| compound | space group | case | theory | remark | result |
|---|---|---|---|---|---|
| ordered Ge0.4Si0.6 | Imma, No. 74 | +2% biaxial strain in the (010) plane, other dimensions held | MACE-MPA-0 (machine-learned potential) | - | strain-induced change in total energy 9.701 meV per atom; mean in-plane stress (negative in compression) 3.457 GPa |
| C8H10N2O6 | P1, No. 1 | -2.4% uniaxial strain along [100] | r2SCAN+D3(BJ) | - | strain-induced change in total energy 0.278 meV per atom; uniaxial normal stress (compression negative) -0.403 GPa |
| CaCuO2 | Cmmm, No. 65 | +3% biaxial strain in the (010) plane | HISS | - | strain-induced change in total energy 19.18 meV per atom; mean in-plane stress (negative in compression) 8.381 GPa |
| NaBaCoH6 | F-43m, No. 216 | +3.38% shear strain between [110] and [001] | PET-OMat-S (machine-learned potential) | - | strain-induced change in total energy 0.398 meV per atom; shearing stress 0.325 GPa |
| YbNi2Ge2 | I4/mmm, No. 139 | +3% uniaxial strain along [001], other dimensions held | SevenNet-0 (machine-learned potential) | - | strain-induced change in total energy 5.475 meV per atom; uniaxial normal stress (compression negative) 3.511 GPa |
| Ru2CoNiSi4 | Cmmm, No. 65 | +1% biaxial strain in the (010) plane | SevenNet-0 (machine-learned potential) | - | strain-induced change in total energy 1.820 meV per atom; mean in-plane stress (negative in compression) 2.390 GPa |
| Hf4MnRh3 | P4/mmm, No. 123 | +2.4% uniaxial strain along [110], other dimensions held | PET-OMAD-S (machine-learned potential) | - | strain-induced change in total energy 7.164 meV per atom; uniaxial normal stress (compression negative) 5.734 GPa |
| Pd3ZnO6 | Cmmm, No. 65 | -1% uniaxial strain along [010] | PET-OMAD-S (machine-learned potential) | - | strain-induced change in total energy 0.802 meV per atom; uniaxial normal stress (compression negative) -2.399 GPa |
| Mo4WAl | C2/m | -2% biaxial strain in the (001) plane | r2SCAN meta-GGA | doubtful | strain-induced change in total energy 17.95 meV per atom |
| Tl2Ni3Se4 | Fmmm, No. 69 | +3.6% shear strain between [010] and [100] | optB88-vdW | - | strain-induced change in total energy 1.365 meV per atom; shearing stress 0.486 GPa |
| Ag2Cu3Al5 | Cm | -2.4% biaxial strain in the (100) plane, other dimensions held | r2SCAN meta-GGA | doubtful | strain-induced change in total energy 15.74 meV per atom |
| Cd3ZnSSe3 | P3m1 | +1.5% uniaxial strain along [1-100], other dimensions held | Stillinger-Weber (force field) | - | strain-induced change in total energy 1.945 meV per atom; uniaxial normal stress (compression negative) 1.615 GPa |
| ZnSnSb2 (zinc tin antimonide) | I-42d, No. 122 | -1.5% uniaxial strain along [100] | r2SCAN meta-GGA | - | strain-induced change in total energy 1.078 meV per atom; uniaxial normal stress (compression negative) -0.715 GPa |
| Nb6MoPd | I4/mmm | -0.5% biaxial strain in the (110) plane | MACE-MPA-0 (machine-learned potential) | - | strain-induced change in total energy 0.780 meV per atom; mean in-plane stress (negative in compression) -1.444 GPa |
| In6WO12 | R-3, No. 148 | +1.2% uniaxial strain along [0001] | TPSS | - | strain-induced change in total energy 0.932 meV per atom; uniaxial normal stress (compression negative) 2.266 GPa |
| Sc2In3AlN6 | P3m1, No. 156 | +3.6% biaxial strain in the (0001) plane | DFT (PBEsol) | - | strain-induced change in total energy 37.96 meV per atom; mean in-plane stress (negative in compression) 14.26 GPa |